Simulation summary

Q: What does r2SCAN+SOC give for PbVO2H [P4/mmm] (on the lattice of BaVO2H)?
A: The theoretical energy gap is 0.00 eV.

Task: estimate the HSE06 result for Ti2Fe3P2 [R3m] (on the lattice of Ti2Ru3P2).
Answer: theoretical energy gap 1.49 eV

Task: estimate the HSE06 result for tetragonal LiZr2Mg2 [I4/mmm, No. 139] (remark: doubtful: it relaxed to a cell whose proportions differ from the given one's by over 8%).
Answer: theoretical energy gap 0.00 eV

Task: estimate the MS2 result for monoclinic AlNaSe2 [C2/c, No. 15].
Answer: theoretical energy gap 3.29 eV

Q: What does r2SCAN+D3(BJ)-ATM give for Sc2ZrIn [P4/mmm] (-1% biaxial strain in the (001) plane)?
A: The theoretical energy gap is 0.00 eV.

Q: What does PBEsol+U give for monoclinic SnZn2Cs2Te4 [C2/m, No. 12]?
A: The theoretical energy gap is 0.46 eV.

Task: estimate the vdW-DF3-opt2 result for trigonal Hf2NaN3 [P-3m1, No. 164] (under biaxial strain of +1% in the (0001) plane, other dimensions fixed).
Answer: theoretical energy gap 1.99 eV

Task: estimate the revM11 result for rhombohedral ScRb3Cl6 [R-3, No. 148].
Answer: theoretical energy gap 10.66 eV

Q: What does TASK give for Ba4Au2AsP [P2/m]?
A: The theoretical energy gap is 1.40 eV.

Task: estimate the r2SCAN-L result for orthorhombic NiV2 [Fmmm, No. 69] (under biaxial strain of -1% in the (010) plane).
Answer: theoretical energy gap 0.00 eV

Task: estimate the PBEsol+DMFT result for η-Ti3N2 [R-3m].
Answer: theoretical energy gap 0.00 eV

Q: What does DSH give for tetragonal ordered Li0.5Na0.5AlS2 [I-4, No. 82]?
A: The theoretical energy gap is 5.90 eV.